Simulation summary

HSE06 on r2SCAN geometries gives a Zn atom (bonded to 4 O at 1.91 to 2.02 Å) in amorphous oxide of Ga and Zn in the atomic ratio 1:2 (defect-free, quenched sample 6) (remark: such values missed their lab check; a learned potential made the glass) a quadrupole coupling C_Q of ⁶⁷Zn of 16.0 MHz.
LAK on r2SCAN geometries predicts that a Zn atom (bonded to 3 O; to 4 O without the defect; 2.41 Å from the defect) at an O vacancy holding one H (charge +1; as H on metal; the missing O was bonded to 4 Zn; nearest metals Zn at 1.9 Å, Zn at 1.9 Å, Zn at 2.4 Å, Zn at 3.1 Å and Zn at 3.2 Å) in amorphous oxide of In and Zn in the atomic ratio 1:2 (remark: such values missed their lab check; a learned potential made the glass) has a quadrupole coupling C_Q of ⁶⁷Zn of 52.7 MHz.
HSE06 on r2SCAN geometries predicts that a Zn atom (bonded to 4 O; 3.24 Å from the defect) at an O vacancy with one H 3.4 Å away (charge -1; as H on metal; the missing O was bonded to 3 In and 1 Ga; the metals nearest to the vacant site are Ga at 1.5 Å, Zn at 1.9 Å, Ga at 2.2 Å, Zn at 3.2 Å and Ga at 3.3 Å) in InGaZnO₄ in the amorphous state (remark: such values missed their lab check; a learned potential made the glass; metals trap two of the electrons, and in HSE06 such forms are almost never as stable as charge +1) has a quadrupole coupling C_Q of ⁶⁷Zn of 31.1 MHz.
LAK on r2SCAN geometries gives a Zn atom (neighbours O at 1.89, 2.02, 2.03 and 2.05 Å; nearest metal In at 2.77 Å; 1.33 Å from the defect) at an O vacancy (charge +2; the missing O was bonded to 3 In and 1 Zn; nearest metals Zn at 1.3 Å, In at 2.3 Å, In at 2.4 Å, In at 2.9 Å and Zn at 3.2 Å) in amorphous oxide of In and Zn in the atomic ratio 5:1 (remark: such values missed their lab check; a learned potential made the glass; includes a lasting rearrangement of the glass) a quadrupole coupling C_Q of ⁶⁷Zn of -24.5 MHz and a field-gradient asymmetry η of 0.33.
LAK on r2SCAN geometries predicts that a Zn atom (bonded to 4 O; 3.92 Å from the defect) at an O vacancy with one H 4.2 Å away (charge -1; as H on metal; the missing O was bonded to 1 Ga and 3 Zn; the metals nearest to the vacant site are Zn at 1.4 Å, Zn at 1.4 Å, Zn at 1.6 Å, Zn at 3.4 Å and Zn at 3.4 Å) in amorphous mixed oxide of indium, gallium and zinc in the atomic proportions 1:3:6 (remark: such values missed their lab check; a learned potential made the glass; metals trap two of the electrons, and in HSE06 such forms are almost never as stable as charge +1) has a quadrupole coupling C_Q of ⁶⁷Zn of -19.0 MHz.
HSE06 on r2SCAN geometries predicts that a Zn atom (neighbours O at 1.95, 2.01 and 2.08 Å; H at 1.63 Å; nearest metal Zn at 2.64 Å; 1.63 Å from the defect) at an O vacancy holding one H (charge +1; as H on metal; the missing O was bonded to 1 Ga and 3 Zn; nearest metals Zn at 1.9 Å, Zn at 1.9 Å, Ga at 2.4 Å, Zn at 3.0 Å and Ga at 3.4 Å) in amorphous mixed oxide of indium, gallium and zinc in the atomic proportions 1:3:2 (remark: such values missed their lab check; a learned potential made the glass) has a quadrupole coupling C_Q of ⁶⁷Zn of 22.7 MHz and a field-gradient asymmetry η of 0.89.
LAK on r2SCAN geometries gives a Zn atom (bonded to 4 O; 3.58 Å from the defect) at an O vacancy holding one H (charge -1; as H on metal; the missing O was bonded to 1 In and 3 Zn; nearest metals Zn at 1.6 Å, Zn at 1.9 Å, In at 2.1 Å, Zn at 2.5 Å and Zn at 3.1 Å) in amorphous In-Zn oxide (In:Zn = 1:5) (remark: such values missed their lab check; a learned potential made the glass; it may ionize in a larger cell; metals trap two of the electrons, and in HSE06 such forms are almost never as stable as charge +1) a quadrupole coupling C_Q of ⁶⁷Zn of -16.7 MHz.
DFT-r2SCAN predicts that a Zn atom (bonded to 4 O at 1.97 to 2.08 Å) in amorphous Ga-Zn oxide (Ga:Zn = 1:1) (defect-free, quenched sample 7) (remark: such values missed their lab check; a learned potential made the glass) has a quadrupole coupling C_Q of ⁶⁷Zn of 25.7 MHz and a field-gradient asymmetry η of 0.60.